Simulation summary

According to r²SCAN, tetragonal AgAuCuPSe4 in I-4, No. 82 has a density of 6.417 g/cm3, a mean NN distance of 2.374 angstrom, a cell parameter a of 5.909 angstrom, a unit-cell parameter c of 10.60 angstrom, an average distance d_avg from Ag to the 4 nearest atoms of 2.684 angstrom and an average distance d_avg from Au to the 4 nearest atoms of 2.593 angstrom.
At the GGA-PBEsol level, rhombohedral Cu3NiPdSc in R3m, No. 160 shows a bulk elastic modulus of 162 GPa.
At the GGA-PBEsol level, monoclinic CdLi2Se2SiTe2 in C2, No. 5 shows an electron effective mass m* of 0.17 m₀.
At the HSE level, monoclinic Cu2In2SSe4Zn in Cm, No. 8 shows a computed Eg^dir of 1.016 eV.
At the SevenNet-l3i5 (machine-learned potential) level, tetragonal AlBi2Ga2P in I-4m2, No. 119 shows an average volume per atom of 28.4 A^3/atom.
At the GGA-PBEsol level, rhombohedral AsGa5NP3 in R3m, No. 160 shows a Voigt–Reuss–Hill shear modulus of 46.30 GPa, a Hill-averaged Young's modulus of 118.2 GPa, an elastic modulus C11 of 150.0 GPa, an elastic modulus C12 of 63.07 GPa, an elastic modulus C13 of 45.44 GPa and an elastic modulus C33 of 184.3 GPa.
According to HSE, wurtzite MgTe in P63mc, No. 186 (+1.5% biaxial strain in (0001), no Poisson relaxation) has a computed Eg of 3.11 eV. Experimentally, unstrained MgTe (β, wurtzite, P63mc) has a band gap of 3.49 eV (direct).
At the r²SCAN level, tetragonal Ga2GeTe in I-42d, No. 122 (+1% (001) biaxial strain) shows an E_strained − E_unstrained of 1.467 meV per atom and an average in-plane normal stress (+ tensile, − compressive) of 0.875 GPa.